When monoclinic (P21/c) ZrO2 with Si on 3.12% of the cation sites (stress-free, one quasi-random Zr31SiO64 cell) is calculated with r2SCAN+rVV10, the β is 99.2 degrees and the V per cation is 35.02 Å3.
When CH on Si-terminated TaSi2(10-12) is calculated with rev-vdW-DF2 (remark: this method missed its lab check), the ΔEf [CH4(g)/H2(g) reference] is 0.72 eV.
We ran ωB97M-V//ωB97X-D3(BJ) on the electron-induced heterolytic cleavage SiBrI3 → SiBrI2⁺ + I⁻ in the gas phase (remark: not checked against measurements) and found that its 0 K thermochemical limit for the reaction is 7.21 eV.
We ran transition-state theory on r2SCAN+rVV10 on Si2H6 adsorbed on bare Si0.5Ge0.5(100), with buckled dimers (p(2×2)) (1.22 nm² cell) (remark: not checked against measurements; one random arrangement of the alloy) and found that its Arrhenius E_des for intact molecular desorption at 250 °C is 0.54 eV, its log10 of the desorption prefactor of the molecularly adsorbed species in s⁻¹ at 250 °C is 15.8, its log10 k_des (k_des in s⁻¹) for desorption of the intact molecule at 150 °C is 9.4, its log10 k_des (k_des in s⁻¹) for desorption of the intact molecule at 250 °C is 10.6, its log10 k_des (k_des in s⁻¹) for desorption of the intact molecule at 350 °C is 11.5 and its log10 k_des (k_des in s⁻¹) for desorption of the intact molecule at 450 °C is 12.0.
We ran transition-state theory on rev-vdW-DF2//r2SCAN+rVV10 on tetrakis(dimethylamido)hafnium adsorbed on a full inhibitor layer of butanal (bound by butanal → C4H7O* + ½ H2; 5.6 per nm²), less one molecule per cell, on bare TiN(100) (1.78 nm² cell, gas at 10 Pa) (remark: not checked against measurements; with estimated vibrations) and found that its log10 θeq of the intact molecule at 250 °C, neglecting reactions is -9.7.
We ran rev-vdW-DF2 on r2SCAN+rVV10 geometries on one CH4 molecule in densified a-SiO2 (most stable site in a single supercell, center 2.97 Å from the nearest unperturbed host atom, shortest guest–host distance d(H–O) = 2.52 Å) (remark: not checked against measurements; the glass is a bond-switching model) and found that its energy of solution from the gas phase (negative if energetically favourable) is -0.11 eV.
We ran PBEsol on r2SCAN+rVV10 geometries on an MFM capacitor of tetragonal (P4mm) KNbO3 (001) with its Co-terminated CoAl(001) top and bottom electrodes shorted (17 cation layers, NbO2-terminated, CsCl-type CoAl strained to match the film, abrupt interfaces, single domain) (remark: the same calculation in HSE06 missed its lab check; sensitive to the k-mesh; carriers spilled into the film in r2SCAN+rVV10, so barriers and fields reflect a pinned band edge, not the interface) and found that its φBn at the interface where P points from the electrode into the film is 0.33 eV, its Schottky barrier for electrons ΦBn (P toward the contact) is -0.38 eV, its depth of the valence-band maximum below the electrode Fermi level (P away from the interface) is 1.22 eV and its hole injection barrier at the electrode to which the polarization points is 1.92 eV.
We ran harmonic transition-state theory on rev-vdW-DF2 on the elementary step SiFCH3* + * → SiCH3* + F* on tetragonal WSi2(112) with Si termination (remark: this method missed its lab check on barriers; the surface itself rearranges) and found that its log10 of the forward rate constant in s⁻¹ at 200 °C is 5.5, its log10 of the forward rate constant in s⁻¹ at 300 °C is 6.7 and its log10 of the forward rate constant in s⁻¹ at 400 °C is 7.6.
When one Ag atom on free-standing monolayer 1T-TiS2 with one S vacancy in the upper face is calculated with r2SCAN+rVV10 (remark: this method missed its lab check), the depth of the deepest binding site below the free-atom energy (positive if bound) is 2.33 eV, the transition-state energy relative to the isolated atom, for passage through the sheet is -0.07 eV, the energy of the Ag atom at its global minimum site, bulk Ag as reference is 0.83 eV, the transition-state energy of through-layer migration, bulk silver as reference is 3.09 eV, the lowest-energy-site energy with respect to an adatom on the pristine monolayer is -0.18 eV and the energy relative to an adatom on the pristine sheet at the transition state for passing through is 2.09 eV.
We ran CCSD(T)-corrected RPA+rSE//r2SCAN+rVV10 on NH3 at the β-Si3N4(0001) surface with Cl and NH densities of 6.0 and 6.0 per nm² (undissociated, 0.67 molecules/nm²) (remark: not checked against measurements) and found that its Ead (negative values indicate attraction to the surface) is -0.17 eV.
We ran r2SCAN on N on O's site in amorphous In-Ga oxide (In:Ga = 2:1) (at an O site originally bonded to Ga at 1.85 Å, In at 2.07 Å, In at 2.11 Å, Fermi level at the conduction band minimum, against ½N2 and ½O2) (remark: a learned potential made the glass; not checked against measurements, and a related check on crystals missed; one site in one model; may include the glass's own relaxation) and found that its formation energy of the defect in the +1 charge state is 5.78 eV and its formation energy of the defect in the -1 charge state is 4.46 eV.
When aluminum and fluorine co-doped monoclinic Hf0.5Zr0.5O2 (P21/c) with cation-site and anion-site dopant fractions of 12.5% and 6.25% respectively (unstressed, disorder represented by a single Hf14Zr14Al4O60F4 quasirandom cell) is calculated with HSE06 (remark: not checked against measurements), the min(apc, bpc, cpc) is 5.091 Å, the middle pseudocubic lattice parameter is 5.105 Å and the longest pseudocubic axis is 5.342 Å.